First-principles data

| crystal | symmetry | system | functional | result |
|---|---|---|---|---|
| ScAgCuMg | F-43m | - | r2SCAN | ρ_calc 5.708 g cm⁻³; mean nearest-neighbour distance 2.833 Å; a-axis lattice constant 6.543 Å; ⟨dNN⟩ (Mg site, 8-fold coordination) 2.833 Å |
| double perovskite Sr₂AlTaO₆ | Fm-3m, no. 225 | uniaxially strained by +1.2% along [001] | HSE06 | ρ_calc 6.724 g cm⁻³; mean nearest-neighbour distance 2.087 Å; shortest bond length from Al to its first coordination sphere 1.904 Å; d_max from Al to its first coordination shell 1.949 Å; avg. transverse strain εT -0.322 % |